First-principles data

r²SCAN run on Cr segregant at the Σ3 (112)[1-10] STGB in bcc Mo, one solute atom per 0.73 nm² (remark: not checked against measurements) finished: free-surface segregation energy from a substitutional site in bulk Mo (negative if bound) (solute at its most stable site on either fracture surface) = -0.41 eV